PET-OMat-S (machine-learned potential) run on orthorhombic Al5Nb3 (No. 47), (001) in-plane biaxial strain of +0.75% finished: energy relative to the unstrained cell = 1.160 meV/atom, mean in-plane stress, positive in tension = 1.457 GPa
MACE-MPA-0 (machine-learned potential) run on monoclinic AsB6N3P2 (No. 8), (001)-plane biaxial strain: +3%, cell clamped out of plane finished: energy relative to the unstrained cell = 24.90 meV/atom, mean in-plane stress, positive in tension = 13.89 GPa